r2SCAN+rVV10 run on β-ZrF4(100) with one extra ZrF4 unit, added Zr atom (originally bonded to 6 F) carrying 1 N2H4, in-plane supercell area: 1.54 nm2 finished: Bader charge of the Zr atom = 2.79 e, total Bader charge of the ligands = 0.26 e, outward displacement of the Zr atom = -0.03 Å, length of the Zr atom's shortest bond to the surface = 2.01 Å, number of the Zr atom's remaining bonds to the surface = 4